polar orthorhombic HfO$_{2}$ (space group Pca2_1) with 6.25% of the cations replaced by Al and 3.12% of the anions replaced by H, stress-free, one quasi-random Hf30Al2O62H2 cell by HSE06 (remark: not checked against measurements) → mean optical dielectric constant 4.38
the reaction Rh(CH2CHCH2)(CO)2* → Rh(CH2CHCH)(CO)2* + H* on Rh(111) precovered with 2.0 CH2CHCH2 per nm², 1.01 nm² cell by harmonic transition-state theory on optB88-vdW//rev-vdW-DF2 (remark: the same calculation in rev-vdW-DF2 missed its lab check on clean surfaces' barriers; may be too fast, as any rise to the separated fragments isn't counted) → log10 of the forward rate constant in s⁻¹ at 200 °C 4.6, log10 of the forward rate constant in s⁻¹ at 300 °C 6.0, log10 of the forward rate constant in s⁻¹ at 400 °C 7.1, log10 of the reactive sticking probability at 300 °C, assuming no blocking by the layer 0.0
α-cristobalite SiO2(101) with 4.9 single silanols per nm², band of the antisymmetric deformation of CH3 bonded to Si (4 modes per cell) at the reacting site after the step O-H* + SiMe3(OEt) → O-SiMe2(OEt)* + CH4, 1.6 nm² cell by PBEsol (remark: such values missed their lab check in r2SCAN+rVV10; the product may have lower forms) → intensity-weighted average harmonic wavenumber 1381 cm^-1
anatase TiO2 (space group I41/amd), Mg on Ti's site next to interstitial H, charge 0, spin 1/2, about Cs symmetry, nucleus: H with 1 O at 0.97 Å, part of the defect, 4.58 Å from the atom with the most spin by HSE06 (remark: this charge is never the stable one) → smallest-magnitude principal value of the ¹H hyperfine tensor -0.69 MHz, ¹H A-tensor principal component of second-largest magnitude -0.76 MHz, largest-magnitude principal value of the ¹H hyperfine tensor 1.43 MHz